{"formula": "rhombohedral InCaSrNaBr₆", "sg": "#146", "xc": "r²SCAN", "remark": "without LO-TO splitting", "top optical phonon [cm-1]": 189}
{"formula": "monoclinic In₆CdZn₂Y₃", "sg": "#12", "case": "+1% uniaxial deformation along [010]", "xc": "PET-OMAD-S (machine-learned potential)", "lowest optical phonon at the zone centre (negative if imaginary) [cm⁻¹]": 34.67}